Computed values

With r²SCAN+rVV10, we obtain for N at the coincidence interface of Mo(110) with two sheets of graphene (area per solute 1.12 nm², commensurate at 16:22 surface cells, twist angle of 6.2°, in-plane strains of -0.1% and -2.6% in the graphene) (remark: not checked against measurements; an idealized interface, with no sites tried inside the graphene; may not be fully relaxed) a free-surface segregation energy from an interstitial site in bulk Mo (negative if bound), solute on the Mo fracture surface of -2.52 eV.